Calculations on an O atom (bonded to 1 In, 2 Ga and 1 Zn; 3.79 Å from the defect) at an O vacancy (charge +2; the missing O was bonded to 2 In and 1 Ga; nearest metals Ga at 2.1 Å, In at 2.4 Å, In at 2.8 Å, Ga at 3.5 Å and In at 3.8 Å) in amorphous phase of InGaZnO4 (270 K/ps quench) with LAK on r2SCAN geometries (remark: such values missed their lab check; a learned potential made the glass; includes a lasting rearrangement of the glass) yield a C_Q(¹⁷O) of -2.31 MHz.
With LAK on r2SCAN geometries, we obtain for an O atom (bonded to 3 In; 3.43 Å from the defect) at an O vacancy (charge +2; the missing O was bonded to 3 In and 1 Zn; nearest metals In at 2.4 Å, In at 2.5 Å, In at 2.6 Å, Zn at 2.8 Å and In at 3.5 Å) in amorphous multicomponent oxide with In, Ga and Zn cations in a mole ratio of 3:1:2 (remark: such values missed their lab check; a learned potential made the glass) a C_Q(¹⁷O) of 5.47 MHz.